{"formula": "Cd2SiGeO6", "sg": "R-3", "xc": "PBE+rVV10L", "harmonic average of the effective mass of holes over crystal directions [m0]": 1.878}
{"formula": "Hf2SnSiO8", "sg": "I-4m2", "xc": "LDA", "harmonic average of the effective mass of holes over crystal directions [m0]": 3.463}
{"formula": "ZnCd3Se4", "sg": "P3m1", "case": "under biaxial strain of -2.25% in the (0001) plane, other dimensions fixed", "xc": "PBE", "harmonic average of the effective mass of holes over crystal directions [m0]": 0.227, "strain energy [meV atom⁻¹]": 10.40, "⟨σ∥⟩ (tension positive) [GPa]": -2.792}
{"formula": "Ca3GeS", "sg": "Pnma", "xc": "LDA", "harmonic average of the effective mass of holes over crystal directions [m0]": 0.768, "total energy with respect to the Imma structure [meV atom⁻¹]": -67.89}
{"formula": "RbLaHf2S6", "sg": "P4/mmm", "xc": "SCAN", "harmonic average of the effective mass of holes over crystal directions [m0]": 0.688}
{"formula": "MoWSe2Te2", "sg": "P-6m2", "case": "biaxially strained by +0.5% in the (0001) plane", "xc": "LDA", "remark": "doubtful", "harmonic average of the effective mass of holes over crystal directions [m0]": 0.975}
{"formula": "Pb4S3Se", "sg": "P2/c", "xc": "mBJ", "remark": "doubtful", "harmonic average of the effective mass of holes over crystal directions [m0]": 0.190}
{"formula": "trigonal Se", "case": "ε_[0001] = -1%, uniaxial", "xc": "optB88-vdW", "harmonic average of the effective mass of holes over crystal directions [m0]": 0.302, "strain energy [meV atom⁻¹]": 0.453, "uniaxial stress (tension positive) [GPa]": -0.571, "measured": "unstrained Se (trigonal, P3121): hole mass = 1.4 m_e (density-of-states)"}
{"formula": "Zr2SrBaO6", "sg": "Amm2", "xc": "r²SCAN+rVV10", "remark": "doubtful", "harmonic average of the effective mass of holes over crystal directions [m0]": 1.337}
{"formula": "Ti3HfO8", "sg": "C2/m", "xc": "r2SCAN", "harmonic average of the effective mass of holes over crystal directions [m0]": 2.477}
{"formula": "cubic perovskite HfSrO3", "case": "P = 3 GPa", "xc": "LDA", "remark": "doubtful", "harmonic average of the effective mass of holes over crystal directions [m0]": 1.263}
{"formula": "ZnK6Te4", "sg": "P6_3mc", "xc": "PBE+D3(BJ)", "harmonic average of the effective mass of holes over crystal directions [m0]": 0.774}
{"formula": "InGaN2", "sg": "Cm", "xc": "PBE+D3(BJ)", "harmonic average of the effective mass of holes over crystal directions [m0]": 0.162}
{"formula": "AlGa2BN4", "sg": "Cm", "case": "P = 3 GPa", "xc": "vdW-DF-cx", "remark": "doubtful", "harmonic average of the effective mass of holes over crystal directions [m0]": 0.800}
{"formula": "CdCsIBr2", "sg": "P4/mmm", "xc": "PBE", "remark": "doubtful: the gap is so narrow that the bands may be inverted", "harmonic average of the effective mass of holes over crystal directions [m0]": 1.108}
{"formula": "Si2GeO6", "sg": "C2", "case": "biaxially strained by +1.5% in the (001) plane", "xc": "revPBE+D3(BJ)", "remark": "doubtful", "harmonic average of the effective mass of holes over crystal directions [m0]": 3.179}
{"formula": "MgCd2Se3", "sg": "P3m1", "xc": "PBEsol", "harmonic average of the effective mass of holes over crystal directions [m0]": 0.243}
{"formula": "WMo3SeTe7", "sg": "P3m1", "xc": "rev-vdW-DF2", "harmonic average of the effective mass of holes over crystal directions [m0]": 1.580}
{"formula": "HfLi8O6", "sg": "R-3", "xc": "PBEsol", "harmonic average of the effective mass of holes over crystal directions [m0]": 1.267}
{"formula": "Pb2ZrTiO6", "sg": "R3m", "case": "-3% uniaxial strain along [0001], other dimensions held", "xc": "PBEsol", "harmonic average of the effective mass of holes over crystal directions [m0]": 0.537, "strain energy [meV atom⁻¹]": 8.637, "uniaxial stress (tension positive) [GPa]": -6.702}
{"formula": "Cu5YBa2S6", "sg": "C2/m", "xc": "PBE", "harmonic average of the effective mass of holes over crystal directions [m0]": 0.746}
{"formula": "Sn4S2SeTe", "sg": "Pm", "case": "biaxially strained by -0.5% in the (001) plane", "xc": "rev-vdW-DF2", "harmonic average of the effective mass of holes over crystal directions [m0]": 0.227, "strain energy [meV atom⁻¹]": 0.379, "⟨σ∥⟩ (tension positive) [GPa]": -0.401}
{"formula": "ZrHfGe2O8", "sg": "I-4m2", "xc": "PBEsol", "harmonic average of the effective mass of holes over crystal directions [m0]": 2.329}
{"formula": "InGa2P3", "sg": "P3m1", "case": "biaxially strained by -0.75% in the (0001) plane", "xc": "r2SCAN", "harmonic average of the effective mass of holes over crystal directions [m0]": 0.243}